Calculated properties

Sc3Zn4Si2 (P31m), Ga substituting for Si, 1 in every 6 substituted; OFR2; DOS near EF (about ±0.4 eV): 0.324 states/eV per atom
Hf4PtAu7Al4 (Imm2), middle pair; r²SCAN-L; DOS near EF (about ±0.4 eV): 0.292 states/eV per atom
FeNi5B6 (Amm2); r2SCAN; DOS near EF (about ±0.4 eV): 0.304 states/eV per atom; near-EF spin polarization: -4.85 %; max. atomic spin moment ms: 1.591 Bohr magnetons
Zr5Ti2N7 (R-3m), W substituting for Ti, doped with 25% tungsten; r2SCAN; DOS near EF (about ±0.4 eV): 0.363 states/eV per atom